Simulation summary

DFT-r2SCAN predicts that an O atom (bonded to 1 In, 1 Ga and 1 Zn; 3.60 Å from the defect) at an O vacancy (charge 0; the missing O was bonded to 1 In, 1 Ga and 2 Zn; nearest metals In at 1.6 Å, Ga at 1.9 Å, Zn at 2.1 Å, Zn at 2.1 Å and Zn at 3.5 Å) in amorphous oxide with a metal composition of In:Ga:Zn = 1:3:6 (remark: such values missed their lab check; a learned potential made the glass) has a C_Q(¹⁷O) of 3.59 MHz and an asymmetry parameter of the nuclear quadrupole interaction of 0.71.

DFT-HSE06 gives S migration by the interstitial mechanism in MgO (Fm-3m) (path: the lowest for long-range travel, charge 0) (remark: a rival form or path lies close; not checked against measurements) a migration volume ΔVm = ∂Em/∂P of -0.2 Å^3, a strain derivative of the migration barrier for biaxial strain in the (001) plane (tensile positive), minimum over orientations of -153 meV/%, a strain derivative of the migration barrier for biaxial strain in the (001) plane (tensile positive), maximum over orientations of 81 meV/%, a minimum strain derivative of the migration barrier over orientations, uniaxial stress along [110] (tensile strain positive) of -157 meV/% and an upper limit over orientations of the slope of hopping barrier versus tensile strain, uniaxial loading along [110] of 39 meV/%.

DFT-HSE06 gives the complex formed by C incorporated on the O sublattice and F incorporated on the O sublattice (CO–FO) in polar orthorhombic HfO2 (Pca2_1) (charge +2, spin 1/2, on the O site with 3 Hf at a mean 2.10 Å and the O site with 3 Hf at a mean 2.10 Å, about C1 symmetry, nucleus: Hf with 6 O at 2.04 to 2.26 Å and 1 C at 2.47 Å, 2.47 Å from the atom with the most spin) (remark: the electron may be partly the host's own; the isotropic part lacks core polarization) a ¹⁷⁷Hf isotropic hyperfine parameter a_iso of 103 MHz and a ¹⁷⁷Hf dipolar HFC A_dip (A∥ = A_iso + 2A_dip) of 8.87 MHz.

harmonic transition-state theory on optB88-vdW//rev-vdW-DF2 gives the dissociation of adsorbed RhH(CO)4 into adsorbed Rh(CO)4 and H on CO-precovered Rh(111) (6.0 CO per nm²) (lateral cell area: 1.01 nm²) (remark: the same calculation in rev-vdW-DF2 missed its lab check on clean surfaces' barriers; a ligand is bound by another atom than usual; an adsorbed state may be short-lived; it may split as it lands; the layer rearranges into a higher form than its reference, and a lower one may exist) a log10(kf/s⁻¹) at 200 °C of 10.9, a log10(kf/s⁻¹) at 300 °C of 11.3 and a log10(kf/s⁻¹) at 400 °C of 11.6.

transition-state theory with Eckart tunneling on r2SCAN-D4//ωB97X-D3(BJ) gives the gas-phase reaction between WO2Cl2 and H2S yielding the addition product WO(OH)(SH)Cl2 (remark: not checked against measurements; may be far slower at low pressure) a log10 rate constant (cm3 molecule-1 s-1, 100 °C, high-P limit) of -20.5, a log10 rate constant (cm3 molecule-1 s-1, 200 °C, high-P limit) of -19.2, a log10 rate constant (cm3 molecule-1 s-1, 300 °C, high-P limit) of -18.2 and a log10 rate constant (cm3 molecule-1 s-1, 400 °C, high-P limit) of -17.5.

HSE06 on r2SCAN geometries gives an O atom (bonded to 3 Ga; 3.64 Å from the defect) (the higher in coupling of 2 such) at an O vacancy holding two H (charge +2; as one H on metal and a hydroxyl; the missing O was bonded to 3 Ga; nearest metals Ga at 1.9 Å, Ga at 2.3 Å, Ga at 2.5 Å, Ga at 2.7 Å and Ga at 2.9 Å) in amorphous Ga2O3 (remark: such values missed their lab check; a learned potential made the glass) a C_Q(¹⁷O) of 5.81 MHz.

RPBE predicts that a single W adatom on a coherently strained Pt bilayer on a substrate of Ir(111) (remark: not checked against measurements; the added element's arrangement is assumed) has a lowest-barrier direction's hop activation energy of 0.172 eV and a barrier for replacement of a surface-layer atom by the adatom (exchange process) of 0.617 eV.

PBEsol ΔSCF on r2SCAN+rVV10 geometries predicts that a surface Zr atom (bonded to 6 O, and to N of the adsorbate; 1.3 Å below the adsorbate-free surface's top heavy atom) beside the adsorbed product of the step O-H* + O-Zr(C5H5)(NMe2)2* → (O)2Zr(C5H5)(NMe2)* + HNMe2 (earlier: ZrCp(NMe2)3 binds at O-H and loses NMe2 as HNMe2) on hydroxylated monoclinic ZrO2 (-111) facet with 4.5 μ-OH groups per nm² (coverage 0.75 × 10¹⁴ cm⁻²) (remark: its lab check passed, but had no case like this; its calibration, in a metal, may not carry over; the product may have lower forms; less sure for a transition metal in a compound) has an EB(Zr 3d5/2) (adsorbate-free surface E_vac = 0, calibrated to one experimental line) of 185.77 eV.